Calculated properties

Calculations on the (100) surface plane of LaBi3 in I4/mmm (thickness t = 9.4 Å) with LDA yield a calculated E_gap of 0.00 eV. With r2SCAN+D3(BJ), we obtain for TaPt in P4/nmm a calculated E_gap of 0.00 eV. When TaPt (phase not stated) is measured, the band gap is 0 eV (a metal, no gap). With r2SCAN, we obtain for the (001) surface plane of W2Cr in Cmcm (thickness t = 4.3 Å) a calculated E_gap of 0.00 eV. With N12-SX, we obtain for CdAl4As4Se in R3m a calculated E_gap of 2.36 eV. Calculations on a (100)-oriented film of YMnSiN (roughly 7 angstroms thick, using the ordered phase's crystallographic axes, outermost manganese atoms replaced by cobalt) with HISS yield a calculated E_gap of 0.00 eV. With r2SCAN, we obtain for the (110) surface plane of Ir2CuZn in P4mm (thickness t = 5.7 Å) a calculated E_gap of 0.00 eV. With PBEsol+DMFT, we obtain for the (001) surface of Ni8Sn2Sb in Immm (5.5 Å film) a calculated E_gap of 0.00 eV. With PBEsol, we obtain for ordered HfZr0.5Ti0.5O in C2/m a calculated E_gap of 0.00 eV. Calculations on the (11-20) surface plane of Co2Ag3Cu in P3m1 (thickness t = 6.7 Å) with HSE06 yield a calculated E_gap of 0.00 eV. Calculations on a sheet of Hf2TaS3Se3 in R3 (1 layer) with HSE06+D3(BJ) yield a calculated E_gap of 0.00 eV. Calculations on the (100) surface plane of BaPd2SnSb in P4/nmm (thickness t = 7.0 Å) with HSE06 yield a calculated E_gap of 0.00 eV. With HSE06, we obtain for the (001) surface plane of La3PAs2 in Immm (thickness t = 12.9 Å) a calculated E_gap of 0.15 eV. With HSE06, we obtain for SrPtGe in P2_13 a calculated E_gap of 0.00 eV. With HSE06, we obtain for ZrMnIn3 in P2/m (remark: not the ground state) a calculated E_gap of 0.00 eV. With vdW-DF-cx, we obtain for the (001) surface plane of NbNiSi in Pnma (thickness t = 3.5 Å) a calculated E_gap of 0.00 eV. With HSE06, we obtain for the (111) surface plane of La6NiSn2 in Fm-3m (thickness t = 5.9 Å) a calculated E_gap of 0.00 eV. With HSE12s, we obtain for Ra2Si in Fm-3m (remark: doubtful: the gap is so narrow that the bands may be crossed or inverted) a calculated E_gap of 0.08 eV. Calculations on a (10-10) film of La6In2Sb (about 8 Å thick (on the ordered crystal's own axes), with Ga for the outermost In) with r2SCAN yield a calculated E_gap of 0.00 eV. With r2SCAN, we obtain for the (110) surface of Sc2RuPd in P4/mmm (4.6 Å film) a calculated E_gap of 0.00 eV. With r2SCAN0, we obtain for ScAgHfSe4 in Imma a calculated E_gap of 2.04 eV. With HSE06, we obtain for thallium(I) triiodide (TlI3) in Pnma a calculated E_gap of 2.60 eV. Calculations on the (11-20) surface plane of Co6PdNi in P3m1 (thickness t = 6.3 Å) with HSEsol yield a calculated E_gap of 0.00 eV. Calculations on the (100) surface plane of ZrNb2N in P4/nmm (thickness t = 9.8 Å) with PBEsol yield a calculated E_gap of 0.00 eV. With HSE06, we obtain for AuCu2GaTe4 in Amm2 a calculated E_gap of 0.00 eV. With HSEsol, we obtain for the (11-20) surface plane of wurtzite cadmium(II) oxide (thickness t = 9.1 Å) a calculated E_gap of 1.70 eV. In experiments on CdO (Fm-3m), the optical gap is 2.29 eV (polycrystal, direct, Burstein-shifted, electron concentration 0.9 to 1.6e20 cm-3, photocurrent quantum yield spectra). Calculations on K2YScTe8 in P422 with HSE06 yield a calculated E_gap of 0.43 eV. Calculations on the (0001) surface of IrZn2Ge in P63/mmc (12.3 Å film) with v2-sregTM yield a calculated E_gap of 0.00 eV. With MS0, we obtain for Sr3IrO6 in C2/m a calculated E_gap of 0.19 eV. With HSE06, we obtain for the (11-20) surface of SrPb2Te3 in P-3m1 (9.2 Å film) a calculated E_gap of 2.03 eV. With HSEsol, we obtain for ordered KIn0.5Ga0.5S2 in Pc a calculated E_gap of 3.32 eV. Calculations on the (001) surface of HfB in Cmcm (11.2 Å film) with HISS yield a calculated E_gap of 0.00 eV. In the lab, bulk HfB (cubic, Fm-3m) shows a band gap of 0 eV (a metal, no gap). Calculations on the (001) surface of MgInBr3 in Pnma (15.1 Å film) with r2SCAN yield a calculated E_gap of 2.29 eV.